DFT results

| crystal | symmetry | case | functional | V/N [Å³ per atom] |
|---|---|---|---|---|
| trigonal Mg2Al2Se5 | P-3m1, No. 164 | - | PET-MAD-S 1.6+D3(BJ) (machine-learned potential) | 23 |
| trigonal TlCdRhCl6 | P312, No. 149 | -1% biaxial strain in the (10-10) plane | PET-OMAD-S (machine-learned potential) | 27 |